1. Pt1 S1 Si1 in Pca21, No. 29: hybrid DFT (HSE06) mean electron effective mass 0.27 m_e
2. Ga4Al3As7 in R3: SOGGA mean electron effective mass 0.07 m_e
3. C7H6As2 in P21, No. 4: MS0 mean electron effective mass 1.53 m_e
4. Ba2 Br2 S1 in R-3m, No. 166: r²SCAN+rVV10 mean electron effective mass 0.74 m_e
5. Br6 Ca2 K1 Tl1 in R3, No. 146: DFT (r2SCAN) mean electron effective mass 0.74 m_e
6. Bi2 In1 La1 O6 in R3, No. 146: DFT (PBEsol) mean electron effective mass 1.11 m_e
7. Cd4 O8 Si1 Sn1 in P2/m, No. 10: DFT (r2SCAN) mean electron effective mass 0.20 m_e
8. CSe2 in P42/mnm, +0.75% shear strain between [110] and [001]: LAK mean electron effective mass 1.24 m_e
9. Al2Ti2O7 in C2/m: SCAN+rVV10 mean electron effective mass 1.66 m_e
10. Ga1 Ge1 K1 O4 in I-4, No. 82, -1% uniaxial strain along [110]: DFT (PBEsol) mean electron effective mass 0.52 m_e
11. Ba3SrSn2O8 in Amm2: DFT (PBEsol) mean electron effective mass 0.37 m_e
12. Ge1 Li2 S4 Sn1 in Cm, No. 8: DFT (PBEsol) mean electron effective mass 0.39 m_e
13. Al2Te2ClBr in Cm: rVV10 mean electron effective mass 0.33 m_e
14. Al3 O7 V1 in R3m, No. 160: DFT (PBEsol) (remark: doubtful) mean electron effective mass 5.36 m_e
15. Ge1 P4 Sn1 Zn2 in C2, No. 5, C2 order: DFT (r2SCAN) (remark: doubtful) mean electron effective mass 0.27 m_e
16. gahnite (zinc aluminate): DFT (PBEsol) mean electron effective mass 0.35 m_e
17. Li2PtBr6 in Fm-3m: DFT-LDA mean electron effective mass 0.31 m_e
18. C8H26Al2N4 in P-1, No. 2, at 1.5 GPa: DFT-LDA mean electron effective mass 1.06 m_e
19. Ag3 Cu1 S8 Si2 Zn2 in P1, No. 1, +2% uniaxial strain along [010]: DFT (r2SCAN) mean electron effective mass 0.23 m_e
20. carbon dioxide in C2/c, No. 15: r²SCAN+D3(BJ) mean electron effective mass 0.70 m_e
21. Ba1 Mo2 O11 Se2 in Cmc21, No. 36, +2.25% biaxial strain in the (010) plane: DFT (r2SCAN) mean electron effective mass 2.29 m_e
22. C10H10F6IN2P in C2/m, No. 12: r²SCAN+D3(BJ) (remark: doubtful) mean electron effective mass 2.44 m_e
23. C4H6N4O3S2 in P-1, No. 2, -1% biaxial strain in the (100) plane: r²SCAN+D4 (remark: doubtful) mean electron effective mass 3.28 m_e
24. Cd3STe2 in Imm2, -1% biaxial strain in the (001) plane: SOGGA mean electron effective mass 0.07 m_e
25. Al1 Cr1 La2 O6 in P4/mmm, No. 123: r²SCAN+rVV10 (remark: not the ground state) mean electron effective mass 0.63 m_e
26. Pb1 Se6 Sr5 in P-31m, No. 162: WC (remark: doubtful) mean electron effective mass 1.41 m_e
27. manganese sulfide in P42/mnm, No. 136, at 2.5 GPa: DFT (r2SCAN) mean electron effective mass 1.61 m_e
28. fluorite calcium fluoride, -3% biaxial strain in the (110) plane: HSE03 mean electron effective mass 0.56 m_e
29. Cd3 S2 Te2 Zn1 in R3m, No. 160: r²SCAN+rVV10 mean electron effective mass 0.12 m_e
30. C7H8S in P21: N12 mean electron effective mass 1.61 m_e
31. C10H20MgO12 in P-1, at 1.5 GPa: DFT-LDA mean electron effective mass 1.91 m_e
32. O9 Sr3 Y4 in R3, No. 146: DFT (PBEsol) mean electron effective mass 0.43 m_e